Simulation summary

Calculations on Hg2AgBSe2S2 in Pmn21 with PBEsol+D3(BJ) (remark: doubtful: it includes the strain energy of another functional's geometry) yield an energy relative to the composition-weighted average of AgHg2BS4 and AgHg2BSe4 in their Pmn21 forms of -9.974 meV/atom. Calculations on Hg4Ag2B2Se3S5 in P1 with DFT (LDA) (remark: doubtful: it includes the strain energy of another functional's geometry) yield an energy relative to the composition-weighted average of AgHg2BS4 and AgHg2BSe4 in their Pmn21 forms of -6.041 meV/atom.